First-principles data

B2GP-PLYP-D3(BJ)//ωB97X-D3(BJ) gives the gas-phase dissociative electron attachment e⁻ + Si(vinyl)Cl → Si(vinyl) + Cl⁻ (remark: not checked against measurements) a thermodynamic energy threshold E_thr at 0 K of 1.00 eV.

PBE0-D3(BJ) on r2SCAN+rVV10 geometries gives the reaction Si-H + HCl → Si-Cl + H2 of one molecule with one Si-H bond in hydrogenated amorphous SiC with 42 atomic percent hydrogen (simulated as Si40C44H60) (lowest found in a search over such bonds) (remark: the same calculation in r2SCAN+rVV10 missed its lab check on reaction energies; the glass is a bond-switching model) a ΔE_r (free gas + empty glass → reacted glass + free gaseous byproduct, < 0 if favorable) of -1.07 eV.

HSE06 on r2SCAN geometries predicts that an O vacancy (charge +1; the missing O was bonded to 3 In; nearest metals In at 2.0 Å, In at 2.3 Å, In at 2.4 Å, Ga at 3.3 Å and Ga at 3.7 Å) in low-density a-InGaZnO4 (ρ = 4.75 g/cm³) (remark: not checked against measurements; a learned potential made the glass; this form is never the stable one in HSE06) has a standard deviation of the complete electron paramagnetic resonance line shape from hyperfine coupling to indium, gallium and hydrogen nuclei of 427.3 mT, a second-moment width √M_2 of the full In, Ga and H ESR hyperfine envelope omitting the nucleus with the largest share of M_2 of 58.4 mT and a spin participation ratio (as a fraction of a cell of about 170 atoms) of 0.041.

r2SCAN+rVV10 gives a bilayer of α-In2Se3-type Ga2S3 (fourfold side down) on α-In2Se3-type Ga2S3 (fourfold side up) midway between AcBbA BcCaB and AcBbA CaAbC stacking (sites lettered from the bottom, anions in capitals) (remark: not checked against measurements) a stacking energy relative to AcBbA BcCaB of 14.25 meV per unit cell and a van der Waals gap (distance between facing atomic planes) of 3.305 Å.

r2SCAN+rVV10 gives the band of the rock of CH3 bonded to C (mixed with the C-C stretch of CH3 bonded to C; the 3rd highest in wavenumber of 4 such; 2 modes per cell) at the reacting site after the step N-H* + Hf(NEtMe)4 → N-Hf(NEtMe)3* + HNEtMe on α-cristobalite SiO2(101) at a coverage of 4.9 NH2 nm⁻² (1.6 nm² cell) (remark: not checked against measurements; one of several forms of this termination; the product may have lower forms) an out-of-plane IR intensity per cell of 10 km/mol.

r2SCAN-D4//ωB97X-D3(BJ) gives the gas-phase dissociative ionization e⁻ + BH3(thf) → BH2(thf)⁺ + H + 2 e⁻ (thf: tetrahydrofuran) (remark: not checked against measurements) a thermodynamic energy threshold E_thr at 0 K of 8.95 eV.

DD-r2SCAN gives a substitutional Tc impurity at the Hf site in baddeleyite-type HfO2 (in its lowest form at each charge) (remark: the supercell may bias an open shell's anisotropy; not checked against measurements) a minimum principal component of the elastic dipole tensor for q = 0 (positive = expansive) of -8.8 eV, a middle principal value of the elastic dipole tensor P_ij at q = 0 (positive = expands the crystal) of -1.2 eV and a maximum eigenvalue of the elastic dipole tensor P_ij for q = 0 (positive = expansive) of 2.9 eV.

scalar-relativistic Hartree-Fock gives the isolated neutral Ne–Sb diatomic system (lowest electronic state found, relative to the separate atoms) (remark: not checked against measurements) an interaction energy ΔE_int at 3 Å of 0.190 eV and an interaction energy ΔE_int at 3.25 Å of 0.093 eV.

r2SCAN+rVV10 on rev-vdW-DF2 geometries predicts that an ordered monolayer of the carboxylic acid C13H10O2 (R-COOH → RCOO* + H*, R = biphenyl-4-yl, H* on a surface anion) on bare (111) surface of Cu2O (4.84 molecules per nm², 3 per cell) (remark: this kind of calculation missed its lab check; such changes were mostly too negative; a non-stoichiometric surface may be more stable; not every molecule is bonded to the surface; protons moved, so the layer isn't quite the equation's product; includes a rearrangement of the surface) has a coating-induced work function change Δφ from the vacuum level shift under flat-band conditions of -2.07 eV.

ωB97M-V//ωB97X-D3(BJ) predicts that gaseous W(OMe)4 (name: tetramethoxotungsten) has a W 5d contribution to the orbital from which the electron is removed in vertical ionisation of 68 %, a W 6s contribution to the orbital from which the electron is removed in vertical ionisation of 26 %, an O 2p contribution to the orbital from which the electron is removed in vertical ionisation of 4 % and a √⟨r²⟩ of the orbital emptied upon vertical ionization of 1.5 Å.

transition-state theory on rev-vdW-DF2//r2SCAN+rVV10 predicts that tetrakis(dimethylamido)hafnium adsorbed on a full inhibitor layer of thiophene (bound by thiophene → C4H4S*; 2.7 per nm²) on clean tungsten (110) surface (1.48 nm² cell, gas at 10 Pa) (remark: not checked against measurements; with estimated vibrations) has a log10(equilibrium coverage) of the molecularly adsorbed species at 250 °C, as a fraction of sites and with reactions neglected of -7.9.

r2SCAN-D4//ωB97X-D3(BJ) predicts that BBr3 + BH3 → BHBr2 + BH2Br (gas-phase ligand exchange) (remark: not checked against measurements) has a TS enthalpy at 298 K relative to separated reactants (singlet pathway, step 2 of 2) of -32.0 kJ mol⁻¹.

a collision-limit estimate on ωB97M-V//PBE0-D3(BJ) gives the gas-phase reaction AuCl(OH2) → AuCl + H2O (remark: not checked against measurements) a log₁₀ of the upper-bound high-pressure-limit rate coefficient in s⁻¹ at 200 °C of 4.9, a log₁₀ of the upper-bound high-pressure-limit rate coefficient in s⁻¹ at 300 °C of 6.9 and a log₁₀ of the upper-bound high-pressure-limit rate coefficient in s⁻¹ at 400 °C of 8.3.

HSE06 + transition-state theory with r2SCAN prefactors predicts that H_i in a-In-Ga-Zn-O (In:Ga:Zn = 1:2:1) (mean over samples) (remark: a learned potential made the glass; the activation energy is too high, to judge by measurements) has a base-10 logarithm of the defect diffusivity in cm²/s at 100 °C, Fermi energy at the conduction band edge, with trapping at charge -1 of -19.0, a base-10 logarithm of the defect diffusivity in cm²/s at 200 °C, Fermi energy at the conduction band edge, with trapping at charge -1 of -15.3, a base-10 logarithm of the defect diffusivity in cm²/s at 300 °C, Fermi energy at the conduction band edge, with trapping at charge -1 of -12.9 and a base-10 logarithm of the defect diffusivity in cm²/s at 400 °C, Fermi energy at the conduction band edge, with trapping at charge -1 of -11.2.

HSE06//r2SCAN+rVV10 predicts that the removal of one surface atom as AlF3(g) on initially bare AlN(10-10), after replacing 6.5 N per nm² by 3 F each (0.93 nm² cell) (remark: not checked against measurements; a rebuilt layer, which a real surface needn't reach; an upper bound) has a minimum removal energy over the sites sampled, any ligands coming from the surface of 2.61 eV.

ωB97M-V//ωB97X-D3(BJ) gives the gas-phase dissociation AlCl2(NH3) → AlCl2 + NH3 (remark: not checked against measurements) a bond dissociation energy at 0 K of 1.12 eV.

RPBE ΔSCF on r2SCAN+rVV10 geometries gives a C atom (bonded to 3 H and C) of intact adsorbed EtSH on clean (110) surface of NiAl (coverage 1.08 per nm²) (remark: not checked against measurements; the hole is probably overscreened in this small cell; a charge-transfer final state, so the main line may lie higher) a core-level C 1s binding-energy shift (relative to C bonded to 3 H and C in gaseous EtSH, after adding the adsorbate-free surface's work function) of -0.39 eV.

PBEsol on HSE06+D3(BJ) geometries gives the model's 2 Hf atoms bonded to five O in the amorphous HfO2 in a stack of 1L WS2 covered by amorphous HfO2 (remark: atoms' shifts narrowly missed their lab check; one small model of the interface; the frozen core made Hf's shifts 21% too large in test molecules) a mean initial-state ΔBE(Hf 4f) relative to the a-HfO2 interior average of -0.28 eV, a lowest value of the initial-state Hf 4f core-level shift (CLS) with the mean line inside the a-HfO2 layer taken as zero of -0.37 eV and a Hf 4f ΔBE_max (initial state, vs. a-HfO2 interior mean) of -0.18 eV.

detailed balance with unit sticking on rev-vdW-DF2 predicts that Hacac adsorbed on Si-terminated MnP-type RhSi(011) (axes b < a < c) (Hacac: acetylacetone (enol)) (remark: this method missed its lab check on binding energies) has a log₁₀ of the desorption rate coefficient in s⁻¹ at 200 °C of 4.1, a log₁₀ of the desorption rate coefficient in s⁻¹ at 300 °C of 6.5 and a log₁₀ of the desorption rate coefficient in s⁻¹ at 400 °C of 8.2.

r2SCAN+rVV10 gives the reaction Zr-O + H2O → Zr-OH + H-O of one molecule with one Zr-O bond in amorphous ZrO2 network (at one 2.05 Å bond picked as typical, with the attacked Zr bonded to 7 O, and the leaving O to 3 Zr at angles of 98° and 140° to the bond, at the transition state) (remark: a learned potential made the glass; other bonds change too; the attacked bond doesn't fully break) a Bader charge on the attacked Zr atom of 2.65 e, a q_Bader(leaving O) of -1.34 e, a net Bader charge on the reacting molecule's O of -1.35 e and a net atomic charge of the transferred H from Bader analysis of 0.64 e.

HSE06 (partly with r2SCAN force constants) + T-matrix and Boltzmann transport gives substitutional Be (Be_Ge) in diamond-cubic germanium (space group Fd-3m) (charge -2, no free-carrier scattering) (remark: the same calculation in r2SCAN missed its lab check on dopants that give free carriers; from a small supercell, whose images affect the defect strongly) a κ_L at 300 K with 1 × 10¹⁷ defects/cm³ of 66.5 W/m-K, a κ_lat(300 K) at a defect concentration of 1×10¹⁸ cm⁻³ of 66.2 W/m-K, a lattice thermal conductivity κ_l (300 K, 1e19 defects/cm³) of 64.2 W/m-K, a lattice thermal conductivity at 300 K for a defect concentration of 1 × 10²⁰ cm⁻³ of 51.6 W/m-K and a κ_L at 300 K with 1 × 10²¹ defects/cm³ of 25.8 W/m-K.

rev-vdW-DF2 predicts that the reaction SiCl2N(CH3)2* → SiClN(CH3)2* + Cl* on Si-terminated ZrSi2(021) (axes c < a < b) (remark: this method missed its lab check; the barrier may be too low, as DFT didn't follow the whole path) has an activation energy (E_a) relative to the adsorbed reactant state of 0.23 eV.

HSE06 hybrid DFT predicts that interstitial H near SiO2 on the (0001) and (000-1) faces of 4H-SiC (1.5 Å into the amorphous SiO2 from interface 2, the C face, (000-1), of 4H-SiC against SiO2, bonded to 2 O at charge +1, bonded to 1 O at charge -1) (remark: one site in one model) has a total spin magnetization in charge state +1 of 0.00 μB, a nearest-neighbor distance of the H atom, to O, charge state +1 of 1.051 Å and a q_IAO(H), charge state +1 of 0.39 e.

PBE0-D3(BJ)//ωB97X-D3(BJ) predicts that the gas-phase dissociative electron attachment e⁻ + AsH2(NHMe) → AsH(NHMe)⁻ + H (remark: not checked against measurements) has a thermodynamic energy threshold E_thr at 0 K of 2.00 eV.

r2SCAN on r2SCAN+rVV10 geometries gives intact adsorbed ZnEt2 on adsorbate-free Al(111) (coverage 0.91 per nm²) (remark: at best metastable, as a reacted form is lower) a work function after adsorption of 4.08 eV.

scalar-relativistic r2SCAN gives the isolated neutral Kr–Sn diatomic system (lowest electronic state found, spin-unrestricted) a number of excess majority-spin electrons at a distance of 0.3 Å of 2, a number of excess majority-spin electrons at a distance of 0.35 Å of 2, a number of excess majority-spin electrons at a distance of 0.4 Å of 2, a number of excess majority-spin electrons at a distance of 0.45 Å of 4, a number of excess majority-spin electrons at a distance of 0.5 Å of 4 and a number of excess majority-spin electrons at a distance of 0.6 Å of 4.

a collision-limit estimate on PBE0-D3(BJ) gives the gas-phase reaction Rh(thd)(C2H4)2 → Rh(thd)(C2H4) + C2H4 (thd: 2,2,6,6-tetramethyl-3,5-heptanedionato) (remark: not checked against measurements) a log₁₀ of the upper-bound high-pressure-limit rate coefficient in s⁻¹ at 200 °C of -0.1, a log₁₀ of the upper-bound high-pressure-limit rate coefficient in s⁻¹ at 300 °C of 3.2 and a log₁₀ of the upper-bound high-pressure-limit rate coefficient in s⁻¹ at 400 °C of 5.6.

r2SCAN-D4//ωB97X-D3(BJ) gives the CO⁺ + FeF2 + 2e⁻ fragmentation channel of gas-phase FeF2(CO) under electron impact (remark: not checked against measurements) a thermodynamic energy threshold E_thr at 0 K of 14.45 eV.

rev-vdW-DF2 gives CuI (space group P63mc) a highest phonon wavenumber, LO-TO splitting not included of 166 cm-1, a zero-point vibrational energy (ZPVE) of 0.016 eV/atom and a phonon entropy at 298 K per mole of formula units of 100.0 J/(mol K).

r2SCAN meta-GGA predicts that aluminum substituted for nickel at the coincidence-site-lattice (CSL) interface of NiAl(110) and Ru(0001) (one antisite atom per 0.93 nm², matched at 8:15 surface cells, rotated by 30°, Ru strained by -0.2% and -2.2%) (remark: not checked against measurements; an idealized interface, with no sites tried inside the Ru; the conductor would break within itself first) has a free-surface segregation energy from a substitutional site in bulk NiAl (negative if bound) (antisite atom on the Ru fracture surface) of -1.00 eV.

r2SCAN+rVV10 gives one Cu atom on a free-standing trigonal-prismatic (1H) WSe2 monolayer missing one Se atom from its upper face (where it lands from above) (remark: this method missed its lab check) a z (mid-plane of the sheet = 0) of 1.75 Å.

CCSD(T)//ωB97X-D3(BJ) predicts that the MoH2F3⁺ (rearranged) + F + 2e⁻ channel in the electron ionization of gas-phase MoH2F4 (remark: not checked against measurements) has a thermodynamic energy threshold E_thr at 0 K of 12.52 eV.